Compound, System, Method, Remark, Result
low-k organosilicate glass (SiCOH) with a 2:3 CH3:Si ratio (Si27C18O45H54 supercell), "reaction Si-O + H2O → Si-OH + H-O of one molecule with one Si-O bond, pre-reaction complex at one 1.63 Å bond chosen for a low-energy transition state, attacked Si bonded to 4 O, leaving O bonded to 2 Si, Si–O–Si angle 126°", r2SCAN+rVV10, the glass is a bond-switching model, Bader charge on Si at the site of attack 3.26 e; Bader charge of the leaving oxygen -1.64 e; q_Bader(O of the molecule) -1.26 e; Bader charge on the transferred H atom 0.62 e
amorphous SiCN:H with a hydrogen content of 39 at.% (simulation cell Si36N22C28H54), "reaction Si-CH3 + H2S → Si-SH + CH4 of one molecule with one Si-CH3 bond, unreacted molecule next to one representative bond, d(Si–C) = 1.86 Å, attacked Si bound to 2 N + 2 C, leaving C to 3 H + 1 Si, angles to the bond at C = 110°, 111°, 112°", r2SCAN+rVV10, the glass is a bond-switching model, Bader charge on Si at the site of attack 2.97 e; Bader charge of the leaving carbon -0.80 e; q_Bader(S of the molecule) -0.02 e; Bader charge on the transferred H atom 0.05 e